First-principles data

At the LDA level, HfTi2Ta2NbN6 [Pmm2] (remark: doubtful: it includes the strain energy of another functional's geometry) shows a ΔE_mix vs. Pmm2 HfTi2Nb3N6 and Pmm2 HfTi2Ta3N6 of -1.047 meV/atom.
At the LDA level, HfTi2TaNb2N6 [Pmm2] (remark: doubtful: it includes the strain energy of another functional's geometry) shows a ΔE_mix vs. Pmm2 HfTi2Nb3N6 and Pmm2 HfTi2Ta3N6 of 7.455 meV/atom.